Calculated properties

* Al₃Ga₂N₃P₂ [R3m, rhombohedral]: r²SCAN lowest zone-center optical phonon frequency (negative if imaginary) 71.27 cm⁻¹
* IrTi₅ [Cmmm, orthorhombic]: PET-OMat-S (machine-learned potential) volume 16 Å³/atom
* ordered Sr₀.₂₅Ca₀.₇₅O [Pm-3m, cubic], +1% biaxial strain in the (001) plane: r²SCAN E_strained − E_unstrained 2.138 meV per atom, mean biaxial stress (tension positive) 2.267 GPa
* NbHf2SiC4 [P3m1]: HISS lowest zone-center optical phonon frequency (negative if imaginary) 59.49 cm⁻¹
* Al₆AuBa [P4/mmm, tetragonal]: LDA theoretical bandgap energy 0.0 eV
* ZnRbP [P4/nmm, tetragonal]: GGA-PBEsol K0 25 GPa
* ordered Cd₀.₇₅Hg₀.₂₅TlCl [I-42m, tetragonal], -1.2% biaxial strain in the (001) plane: GGA-PBEsol (remark: without LO-TO splitting) highest Γ-point phonon frequency 117 cm⁻¹
* PdSnSe4 [C2/m]: rev-vdW-DF2 (remark: without LO-TO splitting) highest Γ-point phonon frequency 238 cm⁻¹